First-principles data

1. Fe₂Ru₅Si (space group Pbam, no. 55): HSE06 (remark: not the ground state) theoretical energy band gap 0.00 eV
2. NaSnCl₃ (space group Pm, no. 6): HSE06 theoretical energy band gap 3.92 eV